Computed values

When YInS3 in Pnma is calculated with r²SCANh, the total magnetic moment per atom is 0.00 μB per atom.
We ran HSE on MnBO3 in C2/c and found that its total magnetic moment per atom is 0.00 μB per atom.
When orthorhombic BaZn2As2 is calculated with r²SCAN+rVV10, the total magnetic moment per atom is 0.00 μB per atom.
We ran r²SCAN on La2Co17 in R-3m and found that its total magnetic moment per atom is 1.51 μB per atom.
We ran r²SCAN on Hf2Mo2C3 in R-3m and found that its total magnetic moment per atom is 0.00 μB per atom.
When Ga2SnTe in I-42d is calculated with HSE, the total magnetic moment per atom is 0.00 μB per atom.
When ErMg3Ni8 in R3m is calculated with r²SCAN (remark: 4f moments left out; the magnetic order is undecided), the total magnetic moment per atom is 0.00 μB per atom.
We ran r²SCAN on barium nitride hydride in R-3m and found that its total magnetic moment per atom is 0.00 μB per atom.